VGaIn2O6 (R3, No. 146) was studied in r2SCAN+U, where its DOS effective mass md* of the conduction band equals 0.33 m₀, its effective DOS Nc (T = 300 K) equals 4.8e+18 cm^-3, its ΔE to next CB (same spin) equals 0.40 eV, its effective mass (holes) equals 5.7 m₀, its hole density-of-states effective mass equals 6.6 m₀ and its valence band effective density of states Nv at 300 K equals 4.3e+20 cm^-3.
Within r2SCAN+rVV10, MgEuK2Sb2 (Pmc21, No. 26) is found to have a DOS effective mass md* of the conduction band of 0.39 m₀, an effective DOS Nc (T = 300 K) of 6.2e+18 cm^-3, a ΔE to next CB (same spin) of 0.45 eV, an energy separation to the opposite-spin conduction band minimum of 0.06 eV, an effective mass (holes) of 4.5 m₀ and a hole density-of-states effective mass of 3.6 m₀.
Within r2SCAN, ScHTe (P-6m2, No. 187) is found to have a DOS effective mass md* of the conduction band of 1.5 m₀, an effective DOS Nc (T = 300 K) of 4.5e+19 cm^-3, an energy offset of the second conduction band from the first of 0.00 eV, an effective mass (holes) of 0.15 m₀, a hole density-of-states effective mass of 0.20 m₀ and a valence band effective density of states Nv at 300 K of 2.3e+18 cm^-3.
ScCoCsSe3 (Cmcm, No. 63) was studied in r2SCAN+rVV10, where its DOS effective mass md* of the conduction band equals 5.8 m₀, its effective DOS Nc (T = 300 K) equals 3.5e+20 cm^-3, its ΔE to next CB (same spin) equals 0.00 eV, its effective mass (holes) equals 0.79 m₀, its hole density-of-states effective mass equals 1.9 m₀ and its valence band effective density of states Nv at 300 K equals 6.4e+19 cm^-3.
Within r2SCAN+U, CoLi3NaTeO6 (C2, No. 5) is found to have a DOS effective mass md* of the conduction band of 0.68 m₀, an effective DOS Nc (T = 300 K) of 1.4e+19 cm^-3, a ΔE to next CB (same spin) of 0.84 eV, an effective mass (holes) of 3.8 m₀, a hole density-of-states effective mass of 3.8 m₀ and a valence band effective density of states Nv at 300 K of 1.9e+20 cm^-3.
AcSr3Sb2N (Immm, No. 71) was studied in r2SCAN+rVV10, where its DOS effective mass md* of the conduction band equals 0.35 m₀, its effective DOS Nc (T = 300 K) equals 5.3e+18 cm^-3, its energy offset of the second conduction band from the first equals 0.52 eV, its effective mass (holes) equals 0.54 m₀, its hole density-of-states effective mass equals 1.8 m₀ and its valence band effective density of states Nv at 300 K equals 6.2e+19 cm^-3.
MnLaF5 (C2/c, No. 15) was studied in r2SCAN+U, where its DOS effective mass md* of the conduction band equals 14 m₀, its effective DOS Nc (T = 300 K) equals 1.4e+21 cm^-3, its ΔE to next CB (same spin) equals 0.00 eV, its effective mass (holes) equals 30 m₀, its hole density-of-states effective mass equals 21 m₀ and its valence band effective density of states Nv at 300 K equals 2.4e+21 cm^-3.
Within r2SCAN+rVV10, SnNaN (P63mc, No. 186) is found to have a DOS effective mass md* of the conduction band of 0.22 m₀, an effective DOS Nc (T = 300 K) of 2.7e+18 cm^-3, an energy offset of the second conduction band from the first of 1.33 eV, an effective mass (holes) of 1.1 m₀, a hole density-of-states effective mass of 6.9 m₀ and a valence band effective density of states Nv at 300 K of 4.6e+20 cm^-3.
EuRb4I6 (R-3c, No. 167) was studied in r2SCAN+rVV10, where its DOS effective mass md* of the conduction band equals 0.24 m₀, its effective DOS Nc (T = 300 K) equals 2.9e+18 cm^-3, its ΔE to next CB (same spin) equals 0.31 eV, its energy separation to the opposite-spin conduction band minimum equals 0.06 eV, its hole density-of-states effective mass equals 37 m₀ and its valence band effective density of states Nv at 300 K equals 5.7e+21 cm^-3.
Within r2SCAN+U, Mn3Co2O8 (Pmn21, No. 31) is found to have a DOS effective mass md* of the conduction band of 3.0 m₀, an effective DOS Nc (T = 300 K) of 1.3e+20 cm^-3, a ΔE to next CB (same spin) of 0.00 eV, an energy separation to the opposite-spin conduction band minimum of 0.60 eV, an effective mass (holes) of 9.2 m₀ and a hole density-of-states effective mass of 7.7 m₀.
PuAc2K3S6 (C2/m, No. 12) was studied in r2SCAN+rVV10, where its DOS effective mass md* of the conduction band equals 11 m₀, its effective DOS Nc (T = 300 K) equals 9.1e+20 cm^-3, its ΔE to next CB (same spin) equals 0.07 eV, its energy separation to the opposite-spin conduction band minimum equals 0.70 eV, its hole density-of-states effective mass equals 17 m₀ and its valence band effective density of states Nv at 300 K equals 1.7e+21 cm^-3.
Within r2SCAN+rVV10, Na2TlAsCl6 (R3) is found to have a DOS effective mass md* of the conduction band of 7.6 m₀, an effective DOS Nc (T = 300 K) of 5.2e+20 cm^-3, an energy offset of the second conduction band from the first of 0.00 eV, an effective mass (holes) of 0.94 m₀, a hole density-of-states effective mass of 0.90 m₀ and a valence band effective density of states Nv at 300 K of 2.1e+19 cm^-3.
BiAlO3 (Pcca) was studied in r2SCAN, where its DOS effective mass md* of the conduction band equals 0.39 m₀, its effective DOS Nc (T = 300 K) equals 6.2e+18 cm^-3, its energy offset of the second conduction band from the first equals 1.51 eV, its effective mass (holes) equals 1.3 m₀, its hole density-of-states effective mass equals 2.0 m₀ and its valence band effective density of states Nv at 300 K equals 7.2e+19 cm^-3.
LiNaTe (Pnma, No. 62) was studied in r2SCAN+rVV10, where its DOS effective mass md* of the conduction band equals 0.24 m₀, its effective DOS Nc (T = 300 K) equals 2.9e+18 cm^-3, its energy offset of the second conduction band from the first equals 0.59 eV, its effective mass (holes) equals 0.85 m₀, its hole density-of-states effective mass equals 1.3 m₀ and its valence band effective density of states Nv at 300 K equals 3.7e+19 cm^-3.
Ba3CaU2O9 (P-3m1) was studied in r2SCAN+U, where its DOS effective mass md* of the conduction band equals 6.9 m₀, its effective DOS Nc (T = 300 K) equals 4.5e+20 cm^-3, its ΔE to next CB (same spin) equals 0.00 eV, its hole density-of-states effective mass equals 32 m₀, its valence band effective density of states Nv at 300 K equals 4.5e+21 cm^-3 and its splitting between the top valence band and the next same-spin band equals 1.22 eV.
C13H12O2S2 (P-1) was studied in r2SCAN+rVV10, where its DOS effective mass md* of the conduction band equals 10 m₀, its effective DOS Nc (T = 300 K) equals 7.9e+20 cm^-3, its energy offset of the second conduction band from the first equals 0.01 eV, its effective mass (holes) equals 4.3 m₀, its hole density-of-states effective mass equals 5.1 m₀ and its valence band effective density of states Nv at 300 K equals 2.9e+20 cm^-3.